With PET-OMat-S+D3(BJ) (machine-learned potential), we obtain for CdHgI4 [P-4m2] an elastic stiffness constant C44 of 7.42 GPa.

As measured, unstrained Pd3Mn (long-period Cu3Au-type superlattice, I4/mmm) has an ordered moment of 4.1 μB (powder, for Mn, neutron diffraction). With GGA-PBE, we obtain for Pd3Mn [Pm-3m] (lattice parameters set to MnNi3 values) an elastic stiffness constant C44 of 247.9 GPa and a maximum spin magnetic moment on a single atom of 3.268 μ_B.